## GeSb2Se2Te2 [R3m]
r2SCAN+rVV10 results
energy of formation: -0.15 eV per atom

## ordered In<sub>0.25</sub>Ga<sub>0.25</sub>Al<sub>0.5</sub>Sb [I-42m, tetragonal]
DFT (PBE) results
energy of formation: -0.15 eV per atom